Calculated properties

## tetragonal AuSi2 (gold silicide) [I4/mmm, no. 139]
HSE06 results
theoretical VBM–CBM gap: 0.00 eV